Computed values

Calculations on C2N4O4Te3 (C2/c) (+2% uniaxial strain along [100]) with rVV10 yield an energy relative to the unstrained cell of 0.722 meV/atom and a uniaxial stress, positive in tension of 0.679 GPa.
Calculations on tetragonal La₂CoPt₃Ge₄ (#115) (opposite spins on successive (100) layers) with PBEsol yield a density of 10.84 g/cm³ and a mean distance to the nearest neighbour of 2.646 Å.
With r²SCAN, we obtain for rhombohedral W₂Al₃C₅ (#166) a theoretical band gap of 0.00 eV.
Calculations on trigonal CoNi₂CuSn₄ (#156) with PBEsol yield a volume of 17.0 Å³/atom.